Simulation summary

- amorphous GaZnO_x (Ga/Zn = 1/2), Zn atom (with a share of the trapped electrons; neighbours O at 1.98, 2.10 and 2.16 Å; nearest metal Zn at 2.37 Å; 3.68 Å from the defect) at interstitial H (charge -1; as a hydroxyl; nearest metals Ga at 2.3 Å, Zn at 2.4 Å, Ga at 2.6 Å, Ga at 2.7 Å and Zn at 2.8 Å): r²SCAN ΔSCF (remark: not checked against measurements; a learned potential made the glass; it may ionize in a larger cell; metals trap two of the electrons, and in HSE06 such forms are almost never as stable as charge +1; without the cell's charged background, about 0.2 eV higher per unit of positive charge) ΔEB(Zn 2p) with respect to the pristine-film Zn average -0.69 eV
- a-SiO₂/a-InGaZnO₄ stack, Zn atom (bonded to 3 O at 1.86 to 2.25 Å, 1 Zn at 2.59 Å and 1 Ga at 2.79 Å; 1.7 Å from the defect's centre; 0.8 Å into the amorphous InGaZnO4 from the interface) at an O vacancy (charge 0; 2.2 Å into the amorphous InGaZnO4 from the interface) in a stack: HSE06 ΔSCF (remark: atoms' shifts narrowly missed their lab check; one small model of the interface) ΔBE(Zn 2p) vs. the interior mean of defect-free amorphous InGaZnO₄ 0.27 eV
- In-Ga-Zn oxide (amorphous, 5:1:6 metal atomic ratio), nearest metal to an H on metal at an O vacancy holding two H (charge 0): LAK ΔSCF on r²SCAN geometries (remark: not checked against measurements; a learned potential made the glass; some sites include a lasting rearrangement of the glass) Zn 2p core-level shift (CLS) averaged over 6 Zn sites and referenced to the mean Zn binding energy in the defect-free film 0.09 eV, minimum Zn 2p core-level shift (CLS) across 6 Zn sites, referenced to the mean Zn binding energy in the defect-free film -0.13 eV, Zn 2p BE shift vs. the defect-free film's Zn mean (highest of 6 sites occupied by Zn) 0.37 eV, 1σ spread of the Zn 2p core-level binding-energy shift over 6 sites where that atom is Zn 0.20 eV, site-averaged zinc 2p core-electron binding energy shift (ΔCEBE) for the 3 sites bonded to 3 oxygen and 1 hydrogen atoms, relative to the zinc mean in the defect-free film 0.26 eV, site-averaged zinc 2p core-electron binding energy shift (ΔCEBE) for the 3 sites bonded to 4 oxygen and 1 hydrogen atoms, relative to the zinc mean in the defect-free film -0.08 eV
- amorphous GaZnO_x (Ga/Zn = 1/5), Zn atom (with a share of the trapped electrons; neighbours O at 1.96, 1.99 and 2.08 Å; nearest metal Zn at 2.48 Å; 1.87 Å from the defect) at an O vacancy (charge 0; the missing O was bonded to 4 Zn; nearest metals Zn at 1.5 Å, Zn at 1.5 Å, Zn at 1.9 Å, Zn at 2.4 Å and Zn at 3.4 Å): HSE06 ΔSCF on r²SCAN geometries (remark: not checked against measurements; a learned potential made the glass) ΔEB(Zn 2p) with respect to the pristine-film Zn average 0.34 eV
- amorphous GaZnO_x (Ga/Zn = 1/1), Zn atom (neighbours O at 1.87, 1.92, 2.02 and 2.08 Å; nearest metal Zn at 2.69 Å; 2.59 Å from the defect) at interstitial H (charge +1; as a hydroxyl; nearest metals Zn at 2.3 Å, Zn at 2.4 Å, Zn at 2.4 Å, Zn at 2.6 Å and Ga at 3.6 Å): HSE06 ΔSCF on r²SCAN geometries (remark: not checked against measurements; a learned potential made the glass; without the cell's charged background, about 0.2 eV higher per unit of positive charge) ΔEB(Zn 2p) with respect to the pristine-film Zn average 0.02 eV
- a-Al₂O₃/a-InGaZnO₄ stack, Zn atom (bonded to 4 O at 1.96 to 2.02 Å; 2.5 Å from the defect's centre; 3.9 Å into the amorphous InGaZnO4 from the interface) at an O vacancy with added H (charge +3; 1.6 Å into the amorphous InGaZnO4 from the interface) in a stack: r²SCAN ΔSCF on HSE06 geometries (remark: atoms' shifts narrowly missed their lab check; one small model of the interface; includes a wider rearrangement of the stack; an unsure alignment; atoms move off their sites; the passivant doesn't stay bonded at the defect) ΔBE(Zn 2p) vs. the interior mean of defect-free amorphous InGaZnO₄ 1.11 eV
- amorphous InZnO_x (In/Zn = 1/2), Zn atom (neighbours O at 1.95, 2.03, 2.03 and 2.09 Å; nearest metal Zn at 2.86 Å; 3.27 Å from the defect) at an O vacancy (charge +2; the missing O was bonded to 1 In and 3 Zn; nearest metals Zn at 1.6 Å, Zn at 2.2 Å, Zn at 2.2 Å, In at 3.2 Å and In at 3.3 Å): LAK ΔSCF on r²SCAN geometries (remark: not checked against measurements; a learned potential made the glass; includes a lasting rearrangement of the glass; without the cell's charged background, about 0.2 eV higher per unit of positive charge) ΔEB(Zn 2p) with respect to the pristine-film Zn average 0.38 eV
- In-Ga-Zn oxide (amorphous, 3:1:1 metal atomic ratio), Zn atom (neighbours O at 1.85, 1.86, 2.06 and 2.41 Å; nearest metal In at 2.87 Å; 2.63 Å from the defect) at an O vacancy (charge +2; the missing O was bonded to 2 In and 2 Zn; nearest metals Zn at 2.2 Å, In at 2.5 Å, Zn at 2.6 Å, In at 2.7 Å and Zn at 3.6 Å): LAK ΔSCF on r²SCAN geometries (remark: not checked against measurements; a learned potential made the glass; without the cell's charged background, about 0.2 eV higher per unit of positive charge) ΔEB(Zn 2p) with respect to the pristine-film Zn average 0.89 eV